At the r2SCAN+U+rVV10 level, monoclinic Tl₂WBr₄Cl₂ (C2/m) shows a largest spin moment within a sphere of 1.25 μB.

According to r2SCAN, Ti4BBi2 (I4/mcm) has a largest spin moment within a sphere of 0.43 μB and a best other order less best altermagnet of -11 meV per magnetic atom.

At the r2SCAN level, Ti3Pd2Al3 (Pmmm) shows a largest spin moment within a sphere of 0.86 μB.

At the r2SCAN level, hexagonal Ti₃V₂Ga₃ (P6₃/mcm) shows a largest spin moment within a sphere of 1.29 μB and a best other order less best altermagnet of -28 meV per magnetic atom.

According to r2SCAN+U, orthorhombic copper germanate has a largest spin moment within a sphere of 0.73 μB and a best other order less best altermagnet of -14 meV per magnetic atom.

According to r2SCAN+rVV10, monoclinic Rb₂CeNpS₄ (P2/m) has a largest spin moment within a sphere of 3.64 μB.

At the r2SCAN+rVV10 level, NaMn(SCN)3·3H2O (P-3) shows a largest spin moment within a sphere of 4.04 μB.

According to r2SCAN+U+rVV10, monoclinic MnBr₂·4H₂O (P2₁/c) has a largest spin moment within a sphere of 4.26 μB and a best other order less best altermagnet of -0.3 meV per magnetic atom.

According to r2SCAN+rVV10, Rb2UTe2Se (C2/m) has a largest spin moment within a sphere of 2.15 μB.

According to r2SCAN, tetragonal LaVSi (P4/nmm) has a largest spin moment within a sphere of 0.10 μB.

According to r2SCAN+U, monoclinic BaCoPaO₅ (C2/c) has a largest spin moment within a sphere of 2.86 μB.

At the r2SCAN level, tetragonal Zr₅MnZn₄ (P4/mmm) shows a largest spin moment within a sphere of 3.40 μB.